Calculated properties

K$_2$CoBr$_6$ (potassium cobalt bromide) [R-3m] by r2SCAN+U+rVV10 -> field gradient's asymmetry (Br) 0.04, quadrupole coupling size (Br) 286 MHz, highest NQR line (Br) 143 MHz
VWP$_2$ (vanadium tungsten phosphide) [P-3m1] by DFT-r2SCAN -> field gradient Vzz (P) -1.50 ×10²¹ V/m², field gradient's asymmetry (P) 0.00
Pd$_5$AgAs (palladium silver arsenide) [P4/mmm] by DFT-r2SCAN -> states at the Fermi level 0.36 per eV per atom
Ca-Mg-Cu-Ga compound Ca$_2$Mg$_3$Cu$_2$Ga [Cm] by DFT-r2SCAN -> nearest neighbours (Cu–Ga) 2.48 Å, nearest neighbours (Mg–Cu) 2.60 Å, nearest neighbours (Ca–Cu) 2.77 Å
KBiO3 [Pn-3] by DFT-r2SCAN -> gap slope with pressure 63.4 meV/GPa, calculated gap slope with log volume -4.10 eV, calculated least direct gap slope with log volume -4.10 eV, hydrostatic bulk modulus 64.7 GPa
Rb$_3$PaPu$_2$S$_6$ (rubidium protactinium plutonium sulfide) [C2/m] by r2SCAN+rVV10 -> resistivity times mean free path along worst axis 601 ×10⁻¹⁶ Ω m², spin polarisation of current 100 %
Ti$_2$FeAs (titanium iron arsenide) [P2$_1$/m] by DFT-r2SCAN -> states at the Fermi level 0.61 per eV per atom
Ca2CuGa [P21/m] by DFT-r2SCAN -> mean Bader basin volume (Ca) 16.6 Å³, mean Bader basin volume (Cu) 31.0 Å³, mean Bader basin volume (Ga) 36.6 Å³
Ni$_2$IrTe$_6$ (nickel iridium telluride) [P-31m] by r2SCAN+rVV10 -> absorption of a small sphere in water (400 to 700 nm) 17 μm²/μm³, absorption of a small sphere in water (700 to 1350 nm) 5.1 μm²/μm³
Sc-Ag-Al compound Sc$_2$AgAl [Fm-3m] by DFT-r2SCAN -> states at the Fermi level per eV per atom of its element (Sc 3d) 0.89, states at the Fermi level per eV per atom of its element (Ag 4d) 0.090, states at the Fermi level per eV per atom of its element (Al 3p) 0.19
Mg-Zn-Sn compound Mg$_6$ZnSn [P4/mmm] by DFT-r2SCAN -> volume 21 Å³/atom
C$_{15}$H$_{16}$N$_2$O$_3$S [P-1] by r2SCAN+rVV10 -> formation energy -0.2 eV/atom
KOsF8 [P4/nmm] by DFT-r2SCAN -> formation energy -2.1 eV/atom
Au2GaAlSe4 [I-4] by r2SCAN+rVV10 -> mean Bader basin volume (Au) 26.2 Å³, mean Bader basin volume (Ga) 14.6 Å³, mean Bader basin volume (Al) 6.5 Å³, mean Bader basin volume (Se) 29.7 Å³
calcium ferrite-type magnesium aluminium oxide [Pnma] by DFT-r2SCAN -> elastic constant (C11) 360 GPa, elastic constant (C12) 92.7 GPa, elastic constant (C13) 147 GPa, elastic constant (C22) 516 GPa, elastic constant (C23) 72.5 GPa, elastic constant (C33) 453 GPa
Ca$_2$Al$_2$SnSi$_6$O$_{18}$(OH)$_2$·2H$_2$O [P2$_1$/c] by DFT-r2SCAN -> volume 11 Å³/atom
Ba-Rh-Pt-Ag compound Ba$_6$RhPtAg$_2$ [P2$_1$/c] by DFT-r2SCAN -> formation energy -0.4 eV/atom
Ag$_4$P$_3$Se$_4$ [P-1] by DFT-r2SCAN -> hole mass (at 18° from the normal to the bc plane) 1.0 m_e, hole mass (at 17° from the normal to the ab plane) 2.5 m_e, hole mass (at 21° from b) 3.5 m_e
Rb$_2$NaUCl$_6$ (rubidium sodium uranium chloride) [P2$_1$/c] by r2SCAN+U -> electron mass (at 11° from the normal to the ab plane) 42 m_e
La-Sc-Pd compound LaSc$_2$Pd [P4/mmm] by DFT-r2SCAN -> width of hyperbolic range 0.00 eV, mean interband ε2 from 800 to 2500 nm 45
Rb2CoPdO4 [Amm2] by r2SCAN+U -> nearest neighbours (Co–O) 1.78 Å, nearest neighbours (Pd–O) 2.00 Å, nearest neighbours (Rb–O) 2.77 Å
MgRhTe (magnesium rhodium telluride) [F-43m] by DFT-r2SCAN -> nearest neighbours (Mg–Rh) 2.69 Å, nearest neighbours (Rh–Te) 2.69 Å
PbBi$_2$NiO$_6$ (lead bismuth nickel oxide) [R3] by r2SCAN+U -> calculated least direct gap 2.30 eV, calculated band gap with spin-orbit coupling 2.21 eV
CaYSi$_4$ (calcium yttrium silicide) [I-4m2] by DFT-r2SCAN -> states at the Fermi level per eV per atom of its element (Ca 3d) 0.27, states at the Fermi level per eV per atom of its element (Y 4d) 0.47, states at the Fermi level per eV per atom of its element (Si 3p) 0.18
PdAsSe4 [P2/m] by r2SCAN+rVV10 -> mean interband ε2 from 800 to 2500 nm 16
Sr2GaBr [P21/m] by r2SCAN+rVV10 -> formation energy -1.2 eV/atom
PtRhO2 [R-3m] by DFT-r2SCAN -> wavelength (dip in reflectance) 450 nm, reflectance (dip in reflectance) 37 %
Y5RuPd4 [P4/mmm] by DFT-r2SCAN (remark: metallic, and in good metals electrons carry most of the heat) -> bulk over shear modulus 2.59, longitudinal sound speed 4.46 km/s, transverse sound speed 2.25 km/s, mean sound speed 2.52 km/s, Debye temperature 272 K, minimum lattice thermal conductivity 0.65 W/(m K)
Ca$_2$Ni$_3$P$_4$ (calcium nickel phosphide) [P-4m2] by DFT-r2SCAN -> field gradient Vzz (Ca) 0.49 ×10²¹ V/m², field gradient's asymmetry (Ca) 0.32, quadrupole coupling size (Ca) 0.480 MHz, highest NQR line (Ca) 0.102 MHz
Mg$_4$MnSe$_5$ (magnesium manganese selenide) [Cm] by r2SCAN+rVV10 -> volume 26 Å³/atom
Mg-Au-Ga compound MgAu$_3$Ga [Pmmn] by DFT-r2SCAN -> colour CIELAB (L*) 87, colour CIELAB (a*) -3, colour CIELAB (b*) 6, colour CIELAB (C*) 7
Cs$_2$LiErBr$_6$ (cesium lithium erbium bromide) [R-3m] by r2SCAN+rVV10 -> formation energy -2.1 eV/atom